Relaxed structures from a DFT study of the reaction O-H* + ZnEt2 → O-ZnEt* + C2H6 (first ligand exchange) on hydroxylated monoclinic HfO2(-111), with 2.3 terminal OH, 2.3 bridging OH and 2.3 H2O per nm²

They can include metastable forms and reference structures, such as a clean host or a free molecule. Learned potentials proposed many of the starting structures, and made any amorphous part.

A slab (C2H28Hf36O84Zn), relaxed in r2SCAN+rVV10 with the first 54 atoms held:
151
Lattice="11.8704 0 0 -4.9449 11.0328 0 0 0 27.5" pbc="T T F"
H 5.781 0.335 6.001
H 0.175 4.016 6.001
H 6.436 7.677 6
H 2.74 1.61 6.149
H 3.403 8.965 6.148
O 3.085 2.509 6.249
H 2.27 3.106 6.204
H 9.008 5.277 6.155
H 8.532 6.772 6.205
O 3.746 9.864 6.249
H 2.931 10.46 6.204
O -2.521 6.178 6.25
O 6.57 0.337 6.549
O 7.226 7.679 6.548
O 0.965 4.016 6.55
H 7.351 2.435 6.778
H 1.745 6.111 6.779
H -3.86 9.795 6.774
O 7.866 3.129 7.224
O 2.26 6.805 7.224
O -3.345 10.486 7.223
O 10.631 0.476 7.784
O 5.025 4.154 7.785
O -0.58 7.831 7.784
O 4.208 0.469 7.934
O -1.397 4.146 7.936
O 4.867 7.824 7.935
Hf 9.511 2.274 8.338
Hf 3.906 5.952 8.338
Hf -1.699 9.63 8.337
Hf 3.778 2.548 8.42
Hf -1.828 6.225 8.42
Hf 4.438 9.903 8.42
O 8.237 0.675 8.486
O 2.632 4.353 8.487
O -2.974 8.031 8.483
Hf 6.253 0.118 8.597
O 1.75 1.951 8.561
Hf 0.649 3.796 8.598
O 8.016 5.628 8.565
Hf 6.913 7.473 8.598
O 2.41 9.307 8.561
Hf 0.501 0.396 8.899
Hf 6.766 4.074 8.9
Hf 1.161 7.751 8.899
O 5.815 2.093 9.198
O 0.21 5.771 9.199
O 6.476 9.449 9.198
O -0.583 2.231 9.48
O 5.682 5.909 9.48
O 0.077 9.586 9.479
O 8.479 3.11 9.806
O 2.873 6.789 9.806
O -2.731 10.466 9.805
O 3.738 2.857 10.46
O -1.858 6.541 10.463
O 4.402 10.208 10.459
O 6.621 0.163 10.835
O 1.018 3.852 10.841
O 7.285 7.517 10.845
O 0.204 0.296 11.022
O 6.468 3.971 11.022
O 0.866 7.645 11.026
Hf 5.461 1.996 11.357
Hf -0.148 5.676 11.373
Hf 6.126 9.349 11.358
O 4.204 0.415 11.588
Hf -0.266 2.305 11.616
O -1.408 4.088 11.559
Hf 6.003 5.973 11.616
O 4.864 7.772 11.598
Hf 0.399 9.648 11.618
O 9.655 1.685 11.837
Hf 8.511 3.487 11.809
O 4.038 5.366 11.821
Hf 2.903 7.167 11.811
O -1.556 9.036 11.84
Hf -2.7 10.848 11.805
Hf 8.392 0.101 12.038
Hf 2.785 3.784 12.043
Hf -2.801 7.444 12.054
O 1.76 1.818 12.386
O 8.038 5.481 12.393
O 2.434 9.162 12.396
O 7.232 1.937 12.568
O 1.624 5.619 12.604
O -3.972 9.298 12.569
O 4.504 2.918 12.94
O 5.175 10.279 12.938
O -1.101 6.531 12.974
O -0.211 2.761 13.625
O 6.023 6.331 13.623
O 0.431 10.036 13.619
O 8.847 3.543 13.937
O 3.237 7.242 13.95
O -2.388 10.938 13.923
O 2.431 3.691 14.208
O -3.176 7.363 14.199
O 3.094 11.031 14.185
Hf 1.493 1.722 14.519
Hf 7.759 5.383 14.516
Hf 2.135 9.068 14.532
Hf 7.602 1.973 14.792
O 6.512 3.825 14.845
Hf 2.021 5.675 14.812
O 0.874 7.507 14.807
Hf -3.615 9.341 14.772
O 0.234 0.143 14.878
O 5.623 1.427 14.91
O 6.271 8.767 14.874
Hf 4.483 3.23 14.971
Hf 5.141 10.588 14.963
Hf -1.278 3.493 15.125
Hf -1.146 6.96 15.055
Hf 5.008 7.191 15.089
Hf -0.612 10.88 15.081
O 0.075 5.088 15.221
O 9.644 1.615 15.441
O 4.06 5.288 15.444
O -1.585 9.033 15.416
O 3.23 1.63 15.629
O 9.49 5.298 15.609
O 3.884 8.998 15.656
O 0.365 2.552 16.174
O 6.653 6.339 16.198
O 1.038 10.027 16.189
H 7.182 7.041 16.618
H 1.549 10.728 16.628
O 7.289 1.737 16.845
H 0.118 1.855 16.793
O -3.933 9.042 16.827
O 1.97 5.893 16.923
O 5.183 3.268 17.149
O -0.748 7.039 17.127
H 5.987 2.654 17.186
H 5.555 4.157 17.236
H 6.681 9.903 17.171
O 5.822 10.459 17.164
H 2.755 5.527 17.34
H -0.221 7.824 17.314
H 8.07 1.807 17.403
H -3.139 9.013 17.369
H 9.947 2.865 17.583
Zn 0.19 5.335 17.552
H 5.181 9.972 17.694
H 9.199 4.354 18.173
C 9.892 3.553 18.442
C -0.595 4.084 18.829
H 0.087 3.249 19.017
H 9.425 2.964 19.241
H -0.681 4.623 19.779

A slab (C2H28Hf36O84Zn), relaxed in r2SCAN+rVV10 with the first 54 atoms held:
151
Lattice="11.8704 0 0 -4.9449 11.0328 0 0 0 27.5" pbc="T T F"
H 5.781 0.335 6.001
H 0.175 4.016 6.002
H 6.436 7.677 6
H 2.74 1.61 6.149
H 3.403 8.965 6.148
O 3.085 2.509 6.249
H 2.27 3.106 6.204
H 9.008 5.277 6.155
H 8.532 6.772 6.204
O 3.746 9.864 6.249
H 2.93 10.46 6.204
O -2.521 6.178 6.25
O 6.57 0.337 6.549
O 7.226 7.679 6.548
O 0.964 4.016 6.55
H 7.351 2.435 6.778
H 1.745 6.111 6.779
H -3.86 9.795 6.774
O 7.866 3.129 7.224
O 2.26 6.805 7.224
O -3.345 10.486 7.223
O 10.631 0.476 7.784
O 5.026 4.154 7.785
O -0.58 7.831 7.784
O 4.208 0.469 7.934
O -1.398 4.146 7.936
O 4.867 7.824 7.936
Hf 9.511 2.274 8.338
Hf 3.906 5.952 8.338
Hf -1.699 9.63 8.337
Hf 3.778 2.548 8.42
Hf -1.828 6.225 8.42
Hf 4.438 9.903 8.42
O 8.237 0.675 8.486
O 2.632 4.353 8.487
O -2.974 8.031 8.483
Hf 6.253 0.118 8.598
O 1.75 1.951 8.561
Hf 0.649 3.796 8.598
O 8.016 5.628 8.565
Hf 6.913 7.473 8.598
O 2.41 9.307 8.561
Hf 0.501 0.396 8.9
Hf 6.766 4.074 8.9
Hf 1.161 7.751 8.899
O 5.815 2.093 9.198
O 0.21 5.771 9.199
O 6.476 9.449 9.198
O -0.583 2.231 9.48
O 5.682 5.909 9.48
O 0.077 9.586 9.479
O 8.479 3.11 9.806
O 2.873 6.789 9.806
O -2.731 10.466 9.805
O 3.742 2.858 10.458
O -1.861 6.533 10.463
O 4.4 10.209 10.456
O 6.621 0.162 10.836
O 1.014 3.855 10.843
O 7.283 7.513 10.841
O 0.201 0.296 11.023
O 6.47 3.972 11.022
O 0.867 7.645 11.025
Hf 5.462 1.995 11.357
Hf -0.148 5.676 11.371
Hf 6.124 9.349 11.356
O 4.206 0.415 11.588
Hf -0.269 2.305 11.629
O -1.405 4.09 11.582
Hf 6.002 5.973 11.615
O 4.862 7.769 11.589
Hf 0.398 9.648 11.617
O 9.652 1.682 11.837
Hf 8.512 3.484 11.812
O 4.038 5.365 11.822
Hf 2.905 7.166 11.811
O -1.556 9.037 11.826
Hf -2.701 10.846 11.8
Hf 8.392 0.098 12.037
Hf 2.786 3.784 12.037
Hf -2.805 7.452 12.047
O 1.765 1.82 12.369
O 8.038 5.48 12.396
O 2.432 9.159 12.397
O 7.232 1.939 12.57
O 1.621 5.617 12.611
O -3.971 9.294 12.558
O 4.505 2.917 12.939
O 5.158 10.257 12.933
O -1.089 6.566 12.966
O 6.021 6.345 13.623
O 0.43 10.023 13.623
O -0.228 2.72 13.65
O 3.231 7.232 13.946
O -2.362 10.931 13.915
O 8.852 3.539 13.953
O 8.036 0.003 14.188
O 2.439 3.687 14.196
O -3.181 7.371 14.189
Hf 1.5 1.698 14.491
Hf 7.753 5.387 14.512
Hf 2.139 9.063 14.531
O 0.227 0.136 14.752
Hf 7.602 1.975 14.795
O 6.503 3.831 14.833
Hf 2.019 5.655 14.809
Hf -3.616 9.346 14.773
O 5.621 1.433 14.915
O 0.897 7.494 14.881
O 6.274 8.775 14.918
Hf 4.481 3.233 14.969
Hf -1.154 6.971 15.03
Hf 5.132 10.582 14.962
O 0.044 5.088 15.147
Hf 5.004 7.196 15.097
Hf -0.606 10.879 15.086
Hf -1.284 3.481 15.166
O -1.573 9.028 15.406
O 9.641 1.608 15.463
O 4.04 5.31 15.471
O 3.229 1.635 15.633
O 9.483 5.318 15.597
O 3.883 8.989 15.639
O 0.411 2.455 16.169
O 6.652 6.333 16.198
O 1.045 10.027 16.19
H 7.172 7.031 16.633
H 1.562 10.715 16.641
H 0.923 2.933 16.829
O -3.897 9.117 16.825
O 7.294 1.786 16.85
O 1.817 5.448 16.932
O 5.179 3.296 17.15
O -0.776 7.02 17.138
O 5.878 10.672 17.119
H 11.189 0.537 17.163
H 5.99 2.692 17.196
H 5.54 4.191 17.228
H 6.678 10.062 17.18
H -0.166 7.745 17.317
H 8.079 1.789 17.406
Zn -0.082 5.213 17.382
H -3.093 9.057 17.351
H 10.134 3.116 17.502
H 2.605 5.319 17.464
H 8.84 5.212 18.141
C -1.311 3.883 18.177
H -0.757 3.263 18.892
C 9.395 4.606 18.861
H 8.691 3.91 19.33
H -2.119 5.283 19.639

A slab (C2H28Hf36O84Zn), relaxed in r2SCAN+rVV10 with the first 54 atoms held:
151
Lattice="11.8704 0 0 -4.9449 11.0328 0 0 0 27.5" pbc="T T F"
H 5.781 0.335 6.001
H 0.175 4.016 6.002
H 6.436 7.677 6
H 2.74 1.61 6.149
H 3.403 8.965 6.148
O 3.085 2.509 6.249
H 2.27 3.106 6.204
H 9.008 5.277 6.155
H 8.532 6.772 6.204
O 3.746 9.864 6.249
H 2.93 10.46 6.204
O -2.521 6.178 6.25
O 6.57 0.337 6.549
O 7.226 7.679 6.548
O 0.964 4.016 6.55
H 7.351 2.435 6.778
H 1.745 6.111 6.779
H -3.86 9.795 6.774
O 7.866 3.129 7.224
O 2.26 6.805 7.224
O -3.345 10.486 7.223
O 10.631 0.476 7.784
O 5.026 4.154 7.785
O -0.58 7.831 7.784
O 4.208 0.469 7.934
O -1.398 4.146 7.936
O 4.867 7.824 7.936
Hf 9.511 2.274 8.338
Hf 3.906 5.952 8.338
Hf -1.699 9.63 8.337
Hf 3.778 2.548 8.42
Hf -1.828 6.225 8.42
Hf 4.438 9.903 8.42
O 8.237 0.675 8.486
O 2.632 4.353 8.487
O -2.974 8.031 8.483
Hf 6.253 0.118 8.598
O 1.75 1.951 8.561
Hf 0.649 3.796 8.598
O 8.016 5.628 8.565
Hf 6.913 7.473 8.598
O 2.41 9.307 8.561
Hf 0.501 0.396 8.9
Hf 6.766 4.074 8.9
Hf 1.161 7.751 8.899
O 5.815 2.093 9.198
O 0.21 5.771 9.199
O 6.476 9.449 9.198
O -0.583 2.231 9.48
O 5.682 5.909 9.48
O 0.077 9.586 9.479
O 8.479 3.11 9.806
O 2.873 6.789 9.806
O -2.731 10.466 9.805
O -1.857 6.546 10.45
O 3.752 2.862 10.472
O 4.396 10.211 10.459
O 6.629 0.186 10.849
O 7.277 7.529 10.828
O 1.024 3.836 10.85
O 0.205 0.303 11.027
O 6.466 3.961 11.03
O 0.861 7.649 11.019
Hf 6.123 9.352 11.345
Hf 5.464 1.996 11.373
Hf -0.138 5.668 11.351
O 4.198 0.415 11.54
O -1.404 4.095 11.561
Hf 6 5.973 11.609
O 4.861 7.765 11.582
Hf 0.397 9.66 11.607
Hf -0.279 2.306 11.663
O 9.635 1.687 11.821
Hf 8.513 3.5 11.802
O 4.048 5.343 11.847
Hf 2.904 7.16 11.809
Hf -2.7 10.86 11.811
O -1.546 9.053 11.857
Hf -2.817 7.47 12.019
Hf 8.391 0.102 12.056
Hf 2.789 3.762 12.053
O 1.76 1.815 12.414
O 8.036 5.508 12.359
O 2.418 9.156 12.378
O 7.238 1.947 12.643
O 1.622 5.613 12.574
O -3.972 9.309 12.556
O -1.098 6.584 12.924
O 5.157 10.25 12.927
O 4.504 2.821 12.995
O 6.029 6.348 13.611
O 0.475 10.17 13.611
O -0.255 2.684 13.675
O 8.883 3.62 13.887
O 3.225 7.227 13.927
O -2.348 10.931 13.943
O 2.444 3.699 14.206
O -3.164 7.378 14.151
O 3.057 11.01 14.209
Hf 1.457 1.734 14.532
Hf 7.761 5.412 14.491
Hf 2.175 9.065 14.511
O 6.483 3.837 14.702
O 0.263 0.133 14.84
Hf 7.673 2.026 14.801
Hf 1.949 5.653 14.783
O 0.883 7.497 14.814
Hf -3.599 9.342 14.778
Hf -1.123 6.918 14.936
O 6.306 8.749 14.897
Hf 5.148 10.544 14.947
Hf 4.508 3.347 15.011
O -0.02 5.071 14.956
Hf 5.005 7.187 15.085
Hf -0.597 10.826 15.108
O 9.714 1.497 15.211
Hf -1.391 3.502 15.222
O -1.554 9.003 15.429
O 5.768 1.442 15.459
O 4.015 5.338 15.469
O 3.27 1.656 15.622
O -2.392 5.416 15.643
O 3.898 8.945 15.632
O 0.351 2.623 16.244
O 6.667 6.333 16.173
O 1.028 9.843 16.164
O 8.507 3.059 16.494
H 7.185 7.039 16.596
H 0.861 3.316 16.693
H 0.725 9.11 16.714
O -3.896 9.084 16.832
H 8.004 3.772 16.904
O 1.679 5.516 16.869
O 5.021 3.363 17.137
O 5.83 10.601 17.136
H 0.418 6.339 17.167
O -0.448 6.893 17.156
H 6.654 10.023 17.178
H 11.094 0.473 17.26
Zn 4.782 1.522 17.393
H 2.47 5.654 17.395
H -3.103 9.145 17.373
H 4.687 4.065 17.695
H -1.086 6.408 17.689
H -1.066 10.167 17.725
H 1.954 0.775 18.128
C 3.995 0.027 18.356
C 2.627 0.432 18.919
H -0.268 10.742 19.15
H -2.816 10.637 19.435
H 2.715 1.249 19.639
